Calculated properties

B on Si's site with added H near the interface of amorphous SiO2 on amorphous InGaZnO4 (model 2), 3.0 Å into the amorphous SiO2 from interface 1; DFT-HSE06 (remark: one site in one model); integrated spin density in charge state 0 0.00 Bohr magnetons
P on Si's site with added H near the interface of HfO2/SiO2 on Si0.75Ge0.25(001) strained to Si, 3.1 Å into the Si0.75Ge0.25 from interface 1, the upper (001) face of Si0.75Ge0.25 against SiO2; DFT-HSE06 (remark: one site in one model; its depth differs with its charge); integrated spin density in charge state +1 1 Bohr magnetons; largest Hirshfeld-projected spin on any one atom, an P atom, charge state +1 0.31 Bohr magnetons
Ga dangling bond back-bonded to three N atoms near the interface of Si₃N₄ on the polar faces of Al₀.₂₅Ga₀.₇₅N, 0.6 Å into the Al0.25Ga0.75N from interface 1, the metal face, (0001), of Al0.25Ga0.75N against Si3N4; DFT-HSE06 (remark: one site in one model); integrated spin density in charge state +1 0.00 Bohr magnetons; distance from the Ga atom to its nearest bonded neighbor, N, in the +1 charge state 1.877 angstrom; IAO partial charge on Ga (charge state +1) 0.92 e
O vacancy with added Cl near the interface of orthorhombic Hf0.5Zr0.5O2(100) on amorphous SiO2, 0.3 Å into the orthorhombic Hf0.5Zr0.5O2 from interface 1; DFT-HSE06 (remark: one site in one model); integrated spin density in charge state +1 0.00 Bohr magnetons; distance from the Cl atom to its nearest bonded neighbor, Hf, in the +1 charge state 2.498 angstrom; IAO partial charge on Cl (charge state +1) -0.26 e
C_i near the SiO₂/4H-SiC interface, polar (0001) and (000-1) faces, 2.1 Å into the amorphous SiO2 from interface 1, the Si face, (0001), of 4H-SiC against SiO2, bonded to 1 O at charge +2, bonded to 1 H + 1 O + 1 Si at charge -1; DFT-HSE06 (remark: one site in one model; the defect moves or rebonds away from this site); integrated spin density in charge state -1 1 Bohr magnetons; distance from the C atom to its nearest bonded neighbor, H, in the -1 charge state 1.088 angstrom; IAO partial charge on C (charge state -1) -0.37 e; largest Hirshfeld-projected spin on any one atom, an C atom, charge state -1 0.50 Bohr magnetons
a Ge vacancy near the interface of pseudomorphic Si0.5Ge0.5 on Si(001), 3.5 Å into the Si0.5Ge0.5 from interface 1, at a site bonded to 2 Ge + 2 Si; DFT-HSE06 (remark: one site in one model); integrated spin density in charge state 0 0.00 Bohr magnetons; d(Si–Si), shortest across the vacancy in the 0 charge state 2.88 angstrom
oxygen vacancy near the interface of silicon (111) with SiO₂, 2.5 Å into the amorphous SiO2 from interface 2, at a site bonded to 2 Si; DFT-HSE06 (remark: one site in one model); integrated spin density in charge state +2 0.00 Bohr magnetons; d(Si–Si), shortest across the vacancy in the +2 charge state 4.81 angstrom
near-interface Si dangling bond with three Si neighbours in HfO₂/SiO₂/Si(001), 0.6 Å into the Si from interface 1, the upper (001) face of Si against SiO2; DFT-HSE06 (remark: one site in one model); integrated spin density in charge state 0 1 Bohr magnetons; Si–Si bond length, the shortest bond of the Si atom, in charge state 0 2.348 angstrom; IAO partial charge on Si (charge state 0) -0.04 e; largest Hirshfeld-projected spin on any one atom, an Si atom, charge state 0 0.59 Bohr magnetons
an adatom of Na on free-standing monolayer 2H-MoTe2; DFT-HSE06 (remark: may be a broken-symmetry spin state; such sites, shapes and spins missed their lab check); spin magnetic moment per supercell, charge state 0 1 Bohr magnetons
one O2 molecule on free-standing monolayer 1H-MoS2 with one S vacancy in the upper face, in its physisorption well on the upper side; rev-vdW-DF2 on r²SCAN+rVV10 geometries (remark: the molecule can also react with the sheet); net spin magnetic moment μs 2 Bohr magnetons
V_O + F near the HfO₂/Si(001) interface, 0.3 Å into the amorphous HfO2 from interface 1, the upper (001) face of Si against HfO2; DFT-HSE06 (remark: one site in one model); integrated spin density in charge state -1 0.00 Bohr magnetons; distance from the F atom to its nearest bonded neighbor, Si, in the -1 charge state 1.642 angstrom; IAO partial charge on F (charge state -1) -0.53 e
an O vacancy near the interface of amorphous Al2O3 on amorphous In3GaZn2O8, 0.4 Å into the amorphous Al2O3 from interface 1, at a site bonded to 3 Al; DFT-HSE06 (remark: one site in one model); integrated spin density in charge state +2 0.00 Bohr magnetons; d(Al–Al), shortest across the vacancy in the +2 charge state 3.41 angstrom
one He atom on free-standing monolayer h-BN with a single B vacancy, at the transition state for passing through; rev-vdW-DF2 on r²SCAN+rVV10 geometries; net spin magnetic moment μs 1 Bohr magnetons; size of the largest atomic moment that opposes the main one (in its PAW sphere) 0.60 μB; size of the largest atomic moment (in its PAW sphere) 0.62 μB
Zn vacancy containing 2 extra H near the interface of an amorphous HfO₂ film on amorphous InGaZn₄O₇, 2.2 Å into the amorphous InGaZn4O7 from interface 1; DFT-HSE06 (remark: one site in one model; the passivant doesn't stay bonded at the defect; the defect moves or rebonds away from this site); integrated spin density in charge state +3 1 Bohr magnetons; largest Hirshfeld-projected spin on any one atom, an O atom, charge state +3 0.50 Bohr magnetons
Au at the Pd site of monolayer PdS₂ in the pentagonal phase (free-standing); DFT-HSE06 (remark: such sites, shapes and spins missed their lab check); spin magnetic moment per supercell, charge state -1 0.0 Bohr magnetons; nearest-neighbour Au–S distance in charge state -1 2.32 angstrom; Bader net charge on gold in charge state -1 0.21 e
N_O + F near the interface of amorphous Al₂O₃ on amorphous InGaZnO₄, 6.5 Å into the amorphous InGaZnO4 from interface 1; DFT-HSE06 (remark: one site in one model); integrated spin density in charge state -2 0.00 Bohr magnetons
defect complex of an oxygen vacancy and an added hydrogen atom near the a-HfO₂/a-InGa₃Zn₂O₈ heterointerface, 5.8 Å into the amorphous HfO2 from interface 1; DFT-HSE06 (remark: one site in one model); integrated spin density in charge state +1 0.00 Bohr magnetons; distance from the H atom to its nearest bonded neighbor, Hf, in the +1 charge state 2.029 angstrom; IAO partial charge on H (charge state +1) -0.33 e
H interstitial near the amorphous HfO₂/amorphous In₂O₃ interface, 5.4 Å into the amorphous HfO2 from interface 2, bonded to 1 O at charge +1, bonded to 2 Hf at charge -1; DFT-HSE06 (remark: one site in one model); integrated spin density in charge state 0 1 Bohr magnetons; distance from the H atom to its nearest bonded neighbor, Hf, in the 0 charge state 2.357 angstrom; IAO partial charge on H (charge state 0) 0.04 e; largest Hirshfeld-projected spin on any one atom, an H atom, charge state 0 0.38 Bohr magnetons
an O vacancy near the interface of amorphous Al2O3 on amorphous SiO2, 4.5 Å into the amorphous SiO2 from interface 2, at a site bonded to 2 Si; DFT-HSE06 (remark: one site in one model); integrated spin density in charge state 0 0.00 Bohr magnetons; d(Si–Si), shortest across the vacancy in the 0 charge state 2.39 angstrom
Ge dangling bond back-bonded to three Ge atoms near the GeO₂/Ge(001) interface, 1.4 Å into the Ge from interface 2; DFT-HSE06 (remark: one site in one model); integrated spin density in charge state -1 0.00 Bohr magnetons; Ge–Ge bond length, the shortest bond of the Ge atom, in charge state -1 2.531 angstrom; IAO partial charge on Ge (charge state -1) -0.02 e
in-plane Cl_Se + V_Se pair in a suspended 2H-WSe₂ monolayer; DFT-HSE06 (remark: such sites, shapes and spins missed their lab check); spin magnetic moment per supercell, charge state +1 0.0 Bohr magnetons; nearest-neighbour Cl–W distance in charge state +1 2.43 angstrom; Bader net charge on chlorine in charge state +1 -0.59 e; spin magnetic moment per supercell, charge state 0 1 Bohr magnetons; nearest-neighbour Cl–W distance in charge state 0 2.45 angstrom; Bader net charge on chlorine in charge state 0 -0.60 e
V_O defect in the interface region of a-Al₂O₃ on a-InGa₃Zn₂O₈, 1.2 Å into the amorphous Al2O3 from interface 1, at a site bonded to 2 Al + 1 Ga; DFT-HSE06 (remark: one site in one model); integrated spin density in charge state +1 1 Bohr magnetons; smallest Al-Ga spacing across the vacancy for defect charge +1 2.87 angstrom; largest Hirshfeld-projected spin on any one atom, an Ga atom, charge state +1 0.49 Bohr magnetons
Re_Mo point defect in suspended monolayer 2H-MoSe₂; DFT-HSE06 (remark: such sites, shapes and spins missed their lab check); spin magnetic moment per supercell, charge state -1 0.0 Bohr magnetons; nearest-neighbour Re–Se distance in charge state -1 2.44 angstrom; Bader net charge on rhenium in charge state -1 0.66 e
O vacancy near the interface of monoclinic HfO₂(001) on amorphous SiO₂, 2.5 Å into the monoclinic HfO2 from interface 1, at a site bonded to 4 Hf; DFT-HSE06 (remark: one site in one model); integrated spin density in charge state +1 1 Bohr magnetons; d(Hf–Hf), shortest across the vacancy in the +1 charge state 3.46 angstrom; largest Hirshfeld-projected spin on any one atom, an Hf atom, charge state +1 0.32 Bohr magnetons